Formula	Space group	Case	Method	Remark	Result
IrNi3Cu2	P-3m1	-	MACE-MPA-0 (machine-learned potential)	-	volume 11.9 Å³/atom
tetragonal Si3SrZn4	P4/mmm	-	HISS	-	density of states within about 0.4 eV of the Fermi level 0.157 states/eV per atom
monoclinic Li2NbO3	C2/m	substitutional Cd on the Li site (site 3 of 3), 1 out of 12	DFT (PBEsol)	-	substitution energy 4.17 eV
Ag3Au4Pd	-	thin (100)-oriented layer, thickness ≈ 10 Å, indexed as {110} in the underlying tetragonal cell, Li substituted for the outermost Ag	HSE06 hybrid DFT	-	computed band gap 0.00 eV
orthorhombic GeTaV	Pnma	substitutional Zr on the vanadium site, 12.5% Zr-doped	r2SCAN meta-GGA	-	lattice constant a 6.648 Å; lattice constant b 3.459 Å; lattice constant c 8.107 Å; mean distance from the doped site to its 6 nearest neighbours 2.653 Å; change in volume per atom 2.668 %
monoclinic CuS2Se3Y6	C2/m	-	PET-OMat-S (machine-learned potential)	-	lowest optical phonon at the zone centre (negative if imaginary) 90.29 cm⁻¹
tetragonal FeGa5	I4/mcm	substitutional Co on the Fe site, 1 out of 8	BEEF-vdW	-	density of states within about 0.4 eV of the Fermi level 0.553 states/eV per atom; spin polarisation near the Fermi level -32.71 %; largest spin moment on one atom 1.159 μB
cubic AlCoMn2	F-43m	substitutional Au on the Al site, 12.5% Au-doped	r2SCAN meta-GGA	-	computed gap between filled and empty levels 0.000 eV
tetragonal Ge5SY8	I-4	-	r²SCAN+SOC	-	density of states within about 0.4 eV of the Fermi level 0.662 states/eV per atom
tetragonal B2Co5Ti3	P4/mbm	neutral Co on the B site, 40-site supercell	optPBE-vdW	-	density of states within about 0.4 eV of the Fermi level 0.620 states/eV per atom
tetragonal Au4RhY5	P4/mmm	(110) facet, d_slab = 5.0 Å	HISS	-	computed band gap 0.00 eV
trigonal dititanium carbide	R-3m	substitutional P on the C site, 1 out of 12	DFT (PBEsol)	doubtful: it relaxed to a cell whose proportions differ from the given one's by over 8%	substitution energy 0.56 eV
cubic ordered LuSe0.75S0.25	Pm-3m	neutral vacant Lu site (next to 2 S and 4 Se), 32-site supercell	r2SCAN meta-GGA	-	mean outward shift of the defect site's first shell of neighbours -0.023 Å; largest shift of a host atom 0.074 Å
Pd2In3	P-3m1	Nb substituting for Pd, 1 in 12	DFT (PBEsol)	-	density of states within about 0.4 eV of the Fermi level 0.385 states/eV per atom
monoclinic CrHfMo2N4	Pm	neutral Cr on the Hf site (site 2 of 2), 32-site supercell	r2SCAN meta-GGA	-	density of states within about 0.4 eV of the Fermi level 0.279 states/eV per atom; spin polarisation near the Fermi level -2.17 %; net spin moment of the cell 0.638 μB; largest spin moment on one atom 2.433 μB
tetragonal Ba9In4	I4/m	(101) facet, d_slab = 16.2 Å	DFT (PBEsol)	-	surface energy 0.42 J/m2